Computed values

rev-vdW-DF2 run on AsSeBr in R3m finished: lowest zone-centre optic mode frequency (negative when imaginary) = 88.54 cm-1
PBEsol run on MgSnP2 in I-42d, +3.6% uniaxial strain along [110] finished: lowest zone-centre optic mode frequency (negative when imaginary) = 82.31 cm-1
PBEsol run on NaBiSeTe in R3m finished: lowest zone-centre optic mode frequency (negative when imaginary) = 76.21 cm-1, ⟨ε∞⟩ = 12.52, mean phonon thermal conductivity κph at a temperature of 300 K = 1.393 W/m-K, phonon thermal conductivity κph in the plane normal to c at room temperature = 1.649 W/m-K, c-axis component of the lattice thermal conductivity tensor at room temperature = 0.882 W/m-K, isotopically pure lattice thermal conductivity κ_pure at room temperature, averaged over x, y and z = 1.400 W/m-K
HSE06 run on Sc2Te2Se in Cc finished: lowest zone-centre optic mode frequency (negative when imaginary) = 59.75 cm-1